Calculated properties

- AuBa2N2 in C2/c, monoclinic: DFT-r2SCAN average on-site force constant of Ba 77 N/m, average on-site force constant of Au 28 N/m, average on-site force constant of N 271 N/m
- PuPO4 monazite: DFT-r2SCAN specific isochoric heat capacity cv at T = 298 K 0.299 J g⁻¹ K⁻¹
- full-Heusler SnMnPd2: DFT-r2SCAN average linear coefficient of thermal expansion (CTE) at 100 K 12.7 ppm/°C, average linear coefficient of thermal expansion (CTE) at 200 K 15.3 ppm/°C, average linear coefficient of thermal expansion (CTE) at room temperature 16.0 ppm/°C, average linear coefficient of thermal expansion (CTE) at 400 K 16.2 ppm/°C, average linear coefficient of thermal expansion (CTE) at 500 K 16.3 ppm/°C, average linear coefficient of thermal expansion (CTE) at 700 K 16.4 ppm/°C
- C8H8BF2LiN2O4 in P21/m, monoclinic, holes: r²SCAN with spin–orbit coupling (remark: The holes are so heavy that they may hop rather than move in bands, which the calculation assumes) Seebeck coefficient at room temperature and a carrier concentration of 1e+18 cm⁻³ 767 uV/K, Seebeck coefficient at room temperature and a carrier concentration of 1e+19 cm⁻³ 569 uV/K, Seebeck coefficient at room temperature and a carrier concentration of 1e+20 cm⁻³ 370 uV/K, Seebeck coefficient at room temperature and a carrier concentration of 1e+21 cm⁻³ 166 uV/K